DFT results

Formula  System  Functional  Net spin on all the Cd atoms [electrons]  Net spin on all the Ga atoms [electrons]  Net spin on all the Li atoms [electrons]  Net spin on all the N atoms [electrons]
gallium(III) nitride  Li–Cd complex (Li_i–Cd_Ga), net charge +1, electron spin 1/2, roughly Cs local symmetry  DD-PBE0 on HSE06 geometries  0.04  -0.03  0.00  1.00